At the r2SCAN+rVV10 level, a short-circuited SrRuO3/BaTiO3/SrRuO3 (001) capacitor with a tetragonal P4mm film and SrO-terminated electrodes (17 cation planes thick, ending in TiO2, at -1% biaxial strain, cubic perovskite SrRuO3 strained to fit the film, abrupt single-domain model, at the interface that the polarization points toward) (remark: not checked against measurements) shows an interfacial Ti–Sr contact density (Ti in the film, Sr in the electrode) of 26.0 per nm², a minimum Ti(film)–Sr(electrode) interatomic distance d_min of 3.38 Å, an average length of interfacial contacts between Ti atoms of the film and Sr atoms of the electrode of 3.38 Å, an interfacial Ba–Sr contact density (Ba in the film, Sr in the electrode) of 6.5 per nm², a minimum Ba(film)–Sr(electrode) interatomic distance d_min of 4.01 Å and an average length of interfacial contacts between Ba atoms of the film and Sr atoms of the electrode of 4.01 Å.
At the HSE06 level, C on O's site next to Ga on Si's site in α-quartz SiO2 (P3221) (charge 0, spin 1/2, about C1 symmetry, nucleus: Si with 4 O at 1.61 to 1.64 Å, 2.91 Å from the atom with the most spin) (remark: the isotropic part lacks core polarization) shows an isotropic HFCC of ²⁹Si of -15.6 MHz and a b(²⁹Si) (A∥ = a + 2b) of -2.34 MHz.
At the r2SCAN on r2SCAN+rVV10 geometries level, a C atom (bonded to F and 2 C, and to Ru of the surface; one of 2 alike) of intact adsorbed hexafluorobutadiene on pristine RuAl(110) (at a coverage of 1.00/nm²) (remark: at best metastable, as a reacted form is lower) shows a Q_Bader of C (ground state) of 0.51 e, an atoms-in-molecules (AIM) charge on C with the core vacancy present and its charge counted of -0.52 e and a Bader electron gain ΔN of the adsorbate in response to core ionization (overestimates the transferred charge) of 0.91.
According to PBEsol, wurtzite GaN with Zn on 8.33% of the cation sites and Ti on 8.33% of the cation sites (stress-free, one quasi-random Ga40Zn4Ti4N48 cell, uniform polarization reversal through the layered hexagonal structure) (remark: the same calculation in r2SCAN+rVV10 missed its lab check; real films switch at far lower fields) has an Ec (intrinsic, max. path slope, forward) of 31.2 MV/cm and an intrinsic coercive field from the maximum slope of the switching path, backward of 30.1 MV/cm.